Simulation summary

1. amorphous In-Ga-Zn oxide (In:Ga:Zn = 1:4:1), Ga atom (with a share of the trapped electrons; neighbours O at 1.91, 1.93, 1.93 and 2.32 Å; nearest metal Ga at 2.59 Å; 1.78 Å from the defect) at an O vacancy (charge 0; the missing O was bonded to 3 Ga and 1 Zn; nearest metals Ga at 1.4 Å, Ga at 1.8 Å, Ga at 2.4 Å, Zn at 2.5 Å and Ga at 3.7 Å): HSE06 ΔSCF on r2SCAN geometries (remark: not checked against measurements; a learned potential made the glass) Ga 2p core-level binding energy shift relative to the Ga average in the defect-free film -0.83 eV
2. a-Ga-Zn-O (cation ratio Ga:Zn = 2:1), Ga atom (neighbours O at 1.83, 1.85 and 1.94 Å; H at 1.58 Å; nearest metal Ga at 2.95 Å; 1.58 Å from the defect) at interstitial H (charge -1; as H on metal; nearest metals Ga at 1.6 Å, Zn at 2.1 Å, Zn at 2.8 Å, Ga at 2.9 Å and Zn at 3.5 Å): LAK ΔSCF on r2SCAN geometries (remark: not checked against measurements; a learned potential made the glass; usually not the lowest form at this charge; includes a lasting rearrangement of the glass; without the cell's charged background, about 0.2 eV higher per unit of positive charge) Ga 2p core-level binding energy shift relative to the Ga average in the defect-free film -0.25 eV
3. zincblende gallium arsenide [F-43m], pair made of antisite Ga on the As sublattice and Be substituting for Ga, charge -1, atom: Ga with 3 Ga at 2.38 Å, part of the defect: HSE06 ΔSCF on r2SCAN geometries (remark: such values missed their lab check, which had only other elements; one k-point can split like atoms by about 0.3 eV) change in gallium 2p binding energy from its perfect-crystal value -0.99 eV
4. a-Ga-Zn-O (cation ratio Ga:Zn = 5:1), Ga atom (with a share of the trapped electrons; neighbours O at 1.89, 1.90, 1.95 and 2.10 Å; nearest metal Ga at 2.38 Å; 1.45 Å from the defect) at an O vacancy with one H 3.9 Å away (charge -1; as H on metal; the missing O was bonded to 2 Ga and 2 Zn; the metals nearest to the vacant site are Ga at 1.4 Å, Ga at 1.7 Å, Ga at 2.1 Å, Ga at 3.0 Å and Ga at 3.6 Å): HSE06 ΔSCF on r2SCAN geometries (remark: not checked against measurements; a learned potential made the glass; metals trap two of the electrons; without the cell's charged background, about 0.2 eV higher per unit of positive charge) Ga 2p core-level binding energy shift relative to the Ga average in the defect-free film -0.89 eV